Simulation summary

Task: estimate the r²SCAN0 result for Cu$_{3}$TaAs$_{2}$I$_{2}$ in Cmm2 (at a pressure of 6 GPa).
Answer: computed smallest direct gap 2.046 eV

Task: estimate the SevenNet-l3i5 (machine-learned potential) result for WRuIr$_{2}$O$_{8}$ in Pmmm (-1.5% equibiaxial strain in (001)).
Answer: strain energy per atom 8.654 meV atom⁻¹ and average in-plane stress (σ$_{xx}$ + σ$_{yy}$)/2 (tensile > 0) -8.147 GPa

Q: What does MACE-MPA-0 (machine-learned potential) give for NaBiZr$_{2}$O$_{6}$ in R3?
A: The min. optical phonon freq. at Γ (imag. as negative) is 108.0 cm^-1.

Q: What does DFT-PBEsol give for K2SbNbO6 in Fm-3m (remark: doubtful)?
A: The computed electronic band gap is 2.30 eV.

Task: estimate the rev-vdW-DF2 result for GaCBr in P$\bar{3}$m1.
Answer: crystallographic density D$_{x}$ 5.197 g cm⁻³, mean distance to the closest neighbouring atom 2.077 Å, cell length a 3.422 Å, length of lattice vector c 10.19 Å and ⟨d$_{NN}$⟩ (Br site, 3-fold coordination) 2.688 Å

Task: estimate the DFT-r2SCAN result for ordered SrHf$_{0.5}$Ti$_{0.5}$O$_{3}$ in P4/mmm (-1.5% equibiaxial strain in (100)).
Answer: average electron effective mass 0.66 mₑ

Task: estimate the DFT-PBE result for Mn$_{2}$NiZnAl$_{4}$ in Pmmm (-1.5% equibiaxial strain in (001)).
Answer: volume 13.3 Å^3/atom

Q: What does DFT-PBE give for a nanosheet of C (uniaxial strain of +0.5% in the sheet plane, transverse to the shortest primitive vector)?
A: The vacuum work function is 4.27 eV.

Task: estimate the DFT-PBE result for Mg3PAs in Cmme (-3% biaxial strain in the (100) plane).
Answer: strain energy per atom 16.29 meV atom⁻¹ and average in-plane stress (σ$_{xx}$ + σ$_{yy}$)/2 (tensile > 0) -3.956 GPa

Q: What does MACE-MPA-0 (machine-learned potential) give for InGaNAs in P3m1?
A: The G$_{H}$ is 26.58 GPa, the polycrystalline Young's modulus (Hill) is 71.48 GPa, the C11 is 106.4 GPa, the C12 is 60.22 GPa, the C13 is 55.03 GPa and the C33 is 142.0 GPa.

Experiment gives unstrained MnAu (phase not stated) an ordered moment of 4.6 μB (for Mn, neutron diffraction).
Task: estimate the vdW-DF result for MnAu in Pm$\bar{3}$m (-0.5% [001] uniaxial strain).
Answer: electronic density of states near the Fermi level (within about 0.4 eV) 0.623 states/eV per atom, largest single-site spin moment (m$_{max}$) 4.196 μB, strain energy per atom 0.054 meV atom⁻¹ and σ$_{uniaxial}$ (tensile > 0) -0.157 GPa

Q: What does PBE+U give for In2Ti3VO9 in C2/m?
A: The magnetic moment per atom is 0.07 μ_B/atom.

Q: What does DFT-PBEsol give for ordered Zn$_{1.5}$Cd$_{1.5}$Sb$_{2}$ in P$\bar{4}$2m (at a pressure of 6 GPa)?
A: The cell length a is 6.416 Å, the length of lattice vector c is 5.966 Å, the crystallographic density D$_{x}$ is 6.900 g cm⁻³, the mean distance to the closest neighbouring atom is 2.679 Å and the ⟨d$_{NN}$⟩ (Zn site, 4-fold coordination) is 2.624 Å.

Q: What does HSE06@PBE give for Li$_{16}$Nb$_{2}$N$_{8}$O in R$\bar{3}$ (+1.5% equibiaxial strain in (11$\bar{2}$0))?
A: The computed smallest direct gap is 4.653 eV.

Task: estimate the PBE+U result for CoRu$_{2}$P$_{2}$O$_{10}$ in P2$_{1}$/c.
Answer: formation energy -1.96 eV atom⁻¹

Q: What does DFT-PBEsol give for ordered In$_{0.5}$Al$_{0.5}$Sb in P$\bar{4}$m2 (at a pressure of 4 GPa)?
A: The computed electronic band gap is 0.76 eV.